Calculated properties

At the rev-vdW-DF2 level, CHOH adsorbed on Mo(110) precovered with 3.6 PF3 per nm² (1.12 nm² cell) shows a d_min(C–Mo), adsorbate C to surface Mo of 2.10 Å, a d_min(O–Mo), adsorbate O to surface Mo of 2.20 Å, a length of the C–H bond in the adsorbed state of 1.10 Å, a length of the C–O bond in the adsorbed state of 1.52 Å and a length of the O–H bond in the adsorbed state of 0.98 Å.